| crystal | symmetry | theory | density of states within about 0.2 eV of the Fermi level [states/eV per atom] |
|---|---|---|---|
| TaWSe₈ | No. 89 | DFT-LDA | 0.295 |